crystal, space group, case, functional, bulk modulus [GPa]
CrMoP2, P-6m2, 2 + 2 superlattice, MACE-MPA-0 (machine-learned potential), 198